Compound  Symmetry  Case  Theory  Remark  Result
ferroelectric orthorhombic HfO<sub>2</sub>  -  complex of a Si substitutional on Hf and an Y substitutional on Hf, charge 0, spin 1/2, about C1 symmetry, nucleus: Hf with 7 O at 2.03 to 2.37 Å, 2.05 Å from the atom with the most spin  HSE06  a lower, rearranged state exists; the electron may be partly the host's own; the isotropic part lacks core polarization  Hf-177 isotropic HFCC -15.5 MHz; ¹⁷⁷Hf anisotropic hyperfine parameter b (A∥ = a + 2b) -0.52 MHz
Ge(100)-(2×1), with one OH and one H on each dimer, and every OH on the same side of the row  -  surface Ge atom (bonded to O and 2 Ge, and to O of the adsorbate; 1.6 Å below the adsorbate-free surface's top heavy atom) beside reacted N2O (split into N2 (with no bond to the surface) and O (on Ge)), coverage 0.78 per nm²  r2SCAN ΔSCF on r2SCAN+rVV10 geometries  a 3p hole stands in for the 3d one; other products may be lower  Ge 3d5/2 core ionization energy (relative to the vacuum level of the surface with no adsorbate, calibrated using one experimental peak) 34.77 eV; Ge 3d5/2 chemical shift referenced to the substrate's own Ge 3d5/2 line 0.93 eV; initial-state Ge 3d5/2 chemical shift referenced to the substrate signal 0.38 eV; relaxation contribution to the Ge 3d5/2 chemical shift with respect to the substrate peak 0.55 eV
amorphous LaAlO3  -  reaction La-O + H2 → La-H + H-O of one molecule with one La-O bond, at one 2.64 Å bond picked as typical, with the attacked La bonded to 7 O, and the leaving O to 2 Al and 1 La at angles of 92° and 113° to the bond  r2SCAN+rVV10  a learned potential made the glass; the attacked bond doesn't fully break  calculated transition-state band gap at Γ 3.18 eV; calculated Γ-point band gap of the product supercell 3.69 eV
added Rh atom in a-GeO<sub>2</sub>  -  charge 0, mean over cells' lowest sites  DD-PBE0 on r2SCAN geometries  not checked against measurements; a learned potential made the glass  solution energy relative to a free Rh atom -2.15 eV
reaction Sc(acac)3* → Sc(CH3C(O)CHC(CH2)O)(acac)2* + H* on Al/Sc-terminated Al3Sc(111) precovered with 4.9 CH3 per nm²  -  2.03 nm² cell, acac: acetylacetonate  RPBE//rev-vdW-DF2  the reactant is unbound in this method, so this means little  activation energy from the adsorbed reactant 1.22 eV
MgO (magnesium oxide)  Fm-3m  complex of a N substitutional on O and a Mg vacancy, charge +1, spin 1, about Cs symmetry, nucleus: Mg with 5 O at 1.94 to 2.16 Å and 1 N at 2.17 Å, 2.17 Å from the atom with the most spin  HSE06  the isotropic part lacks core polarization  A<sub>iso</sub>(²⁵Mg) 1.08 MHz; axial component b of the ²⁵Mg hyperfine tensor (A<sub>∥</sub> = A<sub>iso</sub> + 2b) -0.52 MHz
wurtzite GaN  P63mc  Hg on Ga's site, charge 0, spin 1/2, about Cs symmetry, nucleus: Ga with 4 N at 1.94 to 1.95 Å, 1.95 Å from the atom with the most spin  r2SCAN on HSE06 geometries  the isotropic part lacks core polarization; in a test radical the isotropic part was over 25% off the all-electron value  isotropic hyperfine parameter a(⁶⁹Ga) -75.4 MHz; Ga-69 dipolar hyperfine constant A<sub>dip</sub> (A∥ = A<sub>iso</sub> + 2A_dip) 1.91 MHz
Ca interstitial in a-SiOCN with 11% H  -  mean over cells' lowest sites  HSE06 on r2SCAN geometries  not checked against measurements; the glass is a bond-switching model; a charge between them is left out, as it didn't stay on the guest  (2+/0) thermodynamic transition level above the valence band edge 2.90 eV
gas-phase formation of Ta(NH<sub>2</sub>)<sub>4</sub>F and HF from Ta(NH<sub>2</sub>)<sub>3</sub>F<sub>2</sub> and NH<sub>3</sub> by protonolysis  -  -  r2SCAN-D4//ωB97X-D3(BJ)  the same calculation in ωB97M-V missed its lab check on transition metals' reaction enthalpies  enthalpy of reaction at 298 K 112.0 kJ/mol
melt-quenched amorphous InGaZnO<sub>4</sub> (quench rate 3 K/ps)  -  O atom (neighbours Ga at 1.82 Å (which has 4 O), Ga at 1.83 Å (4 O), Zn at 2.00 Å (4 O)), defect-free, quenched sample 7, 1 eV broadening, energy scale calibrated to ZnO's measured peak  LAK with a full core hole on r2SCAN geometries  not checked against measurements; a learned potential made the glass  σ<sub>peak</sub> (O K-edge absorption, 1st of 2 peaks) 0.96 Mb; O K-edge XAS peak cross-section (peak 2 of 2) 0.94 Mb
gas-phase protolysis Ru(acac)3 + HCl → Ru(acac)2Cl + Hacac  -  Hacac: acetylacetone (enol), acac: acetylacetonate  ωB97X-D3(BJ)  -  length of the reacting Ru–O bond in the first reactant 2.00 angstrom; Ru–O Mayer bond order in the first reactant (reacting bond) 1.09; Hirshfeld stockholder charge of the first reactant's ruthenium atom 0.57 e; d(H–Cl) of the reacting bond in the second reactant 1.28 angstrom; MBO of the reacting H–Cl bond in reactant 2 0.99
a-In–Ga–Zn–O with cation ratio In:Ga:Zn = 1:1:2  -  O atom (bonded to 1 In and 2 Ga; 2.34 Å from the defect) at interstitial H (charge -1; as H on metal; nearest metals Ga at 1.7 Å, In at 1.9 Å, Zn at 2.8 Å, Zn at 2.9 Å and Zn at 3.2 Å)  LAK on r2SCAN geometries  such values missed their lab check; a learned potential made the glass; usually not the lowest form at this charge  ¹⁷O quadrupolar coupling constant C_Q 5.46 MHz
reaction TiO(CH3CH(CH3)O)* → Ti(CH3CH(CH3)O)* + O* on N/Ti-terminated TiN(100)  -  -  harmonic transition-state theory on RPBE//rev-vdW-DF2  -  log₁₀ of the forward rate constant k<sub>f</sub> (s⁻¹) at 200 °C -12.2; log₁₀ of the forward rate constant k<sub>f</sub> (s⁻¹) at 300 °C -7.8; log₁₀ of the forward rate constant k<sub>f</sub> (s⁻¹) at 400 °C -4.6; lg(k<sub>rev</sub>/s⁻¹) at 300 °C, site-normalised, unit coverages 10.6
bare monoclinic ZrO2(001)  -  ordered monolayer of the alcohol C10H5F17O (R-OH → RO* + H*, R = 1H,1H,2H,2H-perfluorodecyl, H* on a surface anion), 1.86 molecules per nm², 1 per cell  BEEF-vdW on rev-vdW-DF2 geometries  not checked against measurements; the surface may rebuild to a lower form; the reference surface relaxed to a lower form  per-molecule reaction energy ΔE<sub>r</sub> (from the uncoated surface and gaseous reactant, ΔE<sub>r</sub> < 0 favorable) -2.64 eV
t-phase Hf<sub>0.5</sub>Zr<sub>0.5</sub>O<sub>2</sub> (space group P42/nmc) with 6.25 cation% Al and 6.25 cation% Ta  -  clamped to the polar phase's (001) plane at 0% biaxial strain, in its own lowest orientation, one quasi-random Hf14Zr14Al2Ta2O64 cell  r2SCAN+rVV10  the tetragonal cell is distorted, and is tetragonal only on average  mean Bader net atomic charge on aluminum 2.59 e; mean Bader net atomic charge on hafnium 2.73 e; mean Bader net atomic charge on zirconium 2.69 e; mean Bader net atomic charge on tantalum 3.04 e; mean Bader net atomic charge on oxygen -1.36 e
beta-Ga2O3  C2/m  Be on Ga's site next to Ti on Ga's site, in its lowest form at each charge  HSE06  its two charges lie on unlike sites or axes; not checked against measurements  (0/1-) thermodynamic transition level above the valence band edge 4.05 eV; pressure coefficient of the (0/-1) charge transition level with respect to the valence band edge 17 meV/GPa; d(E<sub>C</sub> − E<sub>T</sub>)/dp, 0/-1 level 29 meV/GPa
α-cristobalite SiO2(101) with 4.9 single silanols per nm²  -  reaction O-BMe2* + NH3 → O-BMe(NH2)* + CH4 (co-reactant's ligand exchange; following O-H* + BMe3 → O-BMe2* + CH4; the grafted B is bonded to one O of the surface), 1.63 nm² cell  HSE06-D3(BJ)//r2SCAN+rVV10  -  position of the reacted slab's lowest empty electronic state relative to E<sub>vac</sub> after release of any product gas -1.18 eV
intermetallic TaAl<sub>3</sub>  I4/mmm  D022 structure, in compression along [110], other stresses relaxed  r²SCAN  -  transverse strain ε<sub>⊥</sub> orthogonal to [001] and the load under an applied compressive strain of 0.8% 0.1 %; transverse strain ε<sub>⊥</sub> orthogonal to [001] and the load under an applied compressive strain of 2% 0.2 %; transverse strain ε<sub>⊥</sub> orthogonal to [001] and the load under an applied compressive strain of 4% 0.4 %; transverse strain ε<sub>⊥</sub> orthogonal to [001] and the load under an applied compressive strain of 6% 0.5 %; transverse strain ε<sub>⊥</sub> orthogonal to [001] and the load under an applied compressive strain of 8% 0.7 %; transverse strain ε<sub>⊥</sub> orthogonal to [001] and the load under an applied compressive strain of 10% 0.9 %
pristine Au(111)  -  ordered monolayer of the alcohol C4H10O (R-OH → RO* + ½ H2, R = butyl)  optB88-vdW on rev-vdW-DF2 geometries  not checked against measurements; without the herringbone reconstruction; a small difference, which magnifies errors  energy change per molecule added on taking the packing density from 3.92 to 4.58 per nm² (negative if energy is released) 0.1 eV; energy change per molecule added on taking the packing density from 4.58 to 5.49 per nm² (negative if energy is released) 0.7 eV
corundum (Al<sub>2</sub>O<sub>3</sub>)  -  complex of a C substitutional on Al and an O vacancy, net spin 2 μB at charge -1 and 1 μB at charge -2  r²SCAN  the same atoms are lower as another defect; it has rearranged away from the named sites; such energies were too low in their lab check  E<sub>em</sub>^vert (e⁻ capture, initial q = -1) 1.50 eV; vertical photoionization energy for electron emission from charge state -2 5.02 eV; vertical PL energy, valence band hole captured by the defect at q = -2 2.13 eV; E<sub>opt</sub> (vertical), hole photoionization to the valence band from charge -1 5.65 eV
SiH<sub>3</sub>SiH<sub>2</sub>* on Co/Si-terminated CoSi(100) precovered with 3.4 CH<sub>2</sub>CHCH<sub>2</sub>/nm²  -  1.17 nm² cell  optB88-vdW//rev-vdW-DF2  the same calculation in rev-vdW-DF2 missed its lab check on clean surfaces; the layer rearranges into a higher form than its reference, and a lower one may exist  formation energy (reference species: SiH<sub>4</sub>(g), H<sub>2</sub>(g)) -1.17 eV; change in adsorption energy relative to the clean surface (positive = weaker binding) 0.95 eV
a single B adatom on Re(0001)  -  -  transition-state theory on r2SCAN+rVV10  this method missed its lab check on barriers  site-to-site jump frequency per path along the easiest direction at 25 °C 18000 s⁻¹; site-to-site jump frequency per path along the easiest direction at 100 °C 1e+06 s⁻¹; site-to-site jump frequency per path along the easiest direction at 250 °C 1e+08 s⁻¹; site-to-site jump frequency per path along the easiest direction at 400 °C 1.3e+09 s⁻¹
CH<sub>3</sub>NCH<sub>2</sub>* dissociating to CH<sub>3</sub>NCH* + H* on Al/Cu-terminated θ-CuAl<sub>2</sub>(101)  -  -  optB88-vdW//rev-vdW-DF2  the same calculation in rev-vdW-DF2 missed its lab check  activation energy from the adsorbed reactant 1.15 eV; E<sub>a</sub>,app (from the gas-phase reactant) -0.50 eV
gaseous Ru(acac)2(cod)  -  name: bis(acetylacetonato)(1,5-cyclooctadiene)ruthenium  ωB97X-D3(BJ)  -  largest O-Ru-cod angle 136 degrees